{"compound": "Pca2₁ ZrO₂", "system": "in-plane cell vectors of the polar phase's (101) plane scaled by -1% biaxial strain, own orientation of lowest energy", "method": "LDA", "remark": "not checked against measurements", "ΔE vs. polar Pca21 film [meV per formula unit]": 0.0}